When an O atom (bonded to 2 Ga and 2 Zn; 3.25 Å from the defect) at interstitial H (charge -1; as a hydroxyl; nearest metals Ga at 2.3 Å, Ga at 2.4 Å, Ga at 2.7 Å, Zn at 2.7 Å and Zn at 2.7 Å) in amorphous InGaZnO4 is calculated with r²SCAN (remark: such values missed their lab check; a learned potential made the glass; the structure isn't a minimum in HSE06; it may ionize in a larger cell; metals trap two of the electrons, and in HSE06 such forms are almost never as stable as charge +1; includes a lasting rearrangement of the glass), the quadrupole coupling C_Q of ¹⁷O is -3.22 MHz and the field-gradient asymmetry η is 0.71.